We ran RPBE//rev-vdW-DF2 on TaHI4* → TaI4* + H* on the Al-terminated Al3Ta(110) surface (remark: this method puts whole depositions too far uphill) and found that its energy change of the surface reaction, each species adsorbed on its own is 0.14 eV.
We ran RPBE//rev-vdW-DF2 on the reaction Al(C2H5)2(EtCp)* → Al(C2H5)2* + (EtCp)* on Al/Co-terminated CoAl(110) (remark: this method puts whole depositions too far uphill) and found that its energy change of the surface reaction, each species adsorbed on its own is -0.29 eV.
When the reaction MoHCp2* → MoH(Cp)* + (Cp)* on Si-terminated Mo3Si(110) is calculated with optB88-vdW//rev-vdW-DF2 (remark: this method puts whole depositions too far uphill), the energy change of the surface reaction, each species adsorbed on its own is -1.14 eV.
When the decomposition of surface-bound CH2CH to surface-bound C2H2 and hydrogen adatom on Ni(111) is calculated with rev-vdW-DF2 (remark: not checked against measurements), the energy change of the surface reaction, each species adsorbed on its own is -0.68 eV.
We ran r²SCAN+rVV10//rev-vdW-DF2 on the reaction Mo(CH3C(O)CC(CH3)O)(acac)2* → Mo(acac)2* + CH3C(O)CC(CH3)O* on Mo(110) (acac: acetylacetonate) (remark: this method puts whole depositions too far uphill) and found that its energy change of the surface reaction, each species adsorbed on its own is -1.39 eV.
When conversion of the ring species cyclo[CH2CH2CH2CH2CH2]* to cyclo[CH2CH2CH2CH2CH]* with release of H* onto Al/Sc-terminated Al3Sc(111) is calculated with RPBE//rev-vdW-DF2 (remark: not checked against measurements), the energy change of the surface reaction, each species adsorbed on its own is 0.52 eV.
When the reaction [C2F3O2]* + Ru(tmm)(CO)3 → [C2F3O2]Ru(tmm)(CO)2* + CO (Ru(tmm)(CO)3 = tricarbonyl(trimethylenemethane)ruthenium) at a full inhibitor layer of CF3COOH (bound by CF3COOH + NH2* → C2O2F3* + NH3; 3.4 per nm²) on non-crystalline Si3N4 with 4.3 surface NH2 and 4.3 surface NH per square nanometer (A = 1.16 nm² per cell) is calculated with optB88-vdW//r²SCAN+rVV10 (remark: not checked against measurements; its edge-sharing tetrahedra may be unusually reactive; one patch of a glass that a learned potential made; the slab has a lower form), the reaction energy from the separated reactants to the adsorbed products is 0.82 eV and the net reaction energy with reactants and products at infinite separation is 1.05 eV.
We ran optB88-vdW//r²SCAN+rVV10 on the reaction [C2H5O]* + Ru(PhEt)(Et-chd) → [C2H5O]Ru(PhEt)* + Et-chd (Ru(PhEt)(Et-chd) = (1-ethyl-1,4-cyclohexadiene)(ethylbenzene)ruthenium) at a full inhibitor layer of ethanol (bound by EtOH → C2H5O* + ½ H2; 5.7 per nm²), less one molecule per cell, on clean Ru(0001) (A = 1.57 nm² per cell) (remark: not checked against measurements; a spectator ligand has slipped on or left its metal) and found that its net reaction energy with reactants and products at infinite separation is -0.43 eV.
When *Mo(NH2)Cl2 → *MoCl2 + *NH2 on β-Mo2N(001) (Mo/N-terminated) is calculated with rev-vdW-DF2 (remark: this method puts whole depositions too far uphill), the energy change of the surface reaction, each species adsorbed on its own is 0.16 eV.
When decomposition of adsorbed CHOH to adsorbed CH and adsorbed OH on Ni/Si-terminated NiSi(111) is calculated with RPBE//rev-vdW-DF2 (remark: not checked against measurements), the energy change of the surface reaction, each species adsorbed on its own is -1.74 eV.
When the reaction CNH2* → CNH* + H* on Al/Ni-terminated NiAl(110) is calculated with RPBE//rev-vdW-DF2 (remark: not checked against measurements), the energy change of the surface reaction, each species adsorbed on its own is 0.19 eV.
When the decomposition of surface-bound CH2C(O)CHC(CH)O to surface-bound CH2C(O)CHC(C)O and hydrogen adatom on Rh(211) is calculated with r²SCAN+rVV10//rev-vdW-DF2 (remark: not checked against measurements; the slab's lower magnetic state isn't used), the energy change of the surface reaction, each species adsorbed on its own is -0.29 eV.
When the reaction Si-O + H2O → Si-OH + H-O of one molecule with one Si-O bond in borophosphosilicate glass with three B and two P to 14 Si (modelled as Si28B6P4O75) (at one 1.62 Å bond picked as typical, with the attacked Si bonded to 4 O, and the leaving O to 2 Si at an angle of 143° to the bond) is calculated with r²SCAN+rVV10 (remark: this method missed its lab check on reaction energies; the glass is a bond-switching model), the reaction energy ΔE referenced to the isolated molecule and the bare glass, negative if favorable is 0.20 eV.
When the reaction Si-O + NH3 → Si-NH2 + H-O of one molecule with one Si-O bond in a-SiOCN containing 11 at.% H (Si40O40N18C10H14 cell) (for cleavage of one typical 1.63 Å bond between the Si under attack (bound to 1 O, 2 N, 1 C) and the departing O (bound to 2 Si, bond angle 114°)) is calculated with r²SCAN on r²SCAN+rVV10 geometries (remark: the same calculation in r2SCAN+rVV10 missed its lab check on reaction energies; the glass is a bond-switching model), the reaction energy ΔE referenced to the isolated molecule and the bare glass, negative if favorable is 1.97 eV.
We ran optB88-vdW//rev-vdW-DF2 on bond scission in TiCl3* yielding TiCl2* + Cl* on TiSi2(111) (Strukturbericht C54, Si-terminated, 13.2 preadsorbed Si* per nm²) (in-plane cell area 1.36 nm²) (remark: this method puts whole depositions too far uphill; the surface itself rearranges; an adsorbed state may be short-lived; the search may have missed a lower arrangement of the layer) and found that its energy change of the surface reaction, each species adsorbed on its own is -0.15 eV.
We ran optB88-vdW//rev-vdW-DF2 on the transfer of one fluorine atom from adsorbed Al(CH3CH(CH2)CH3)F2 to the Al/Ir-terminated IrAl(110) surface leaving adsorbed Al(CH3CH(CH2)CH3)F (remark: this method puts whole depositions too far uphill) and found that its energy change of the surface reaction, each species adsorbed on its own is 0.74 eV.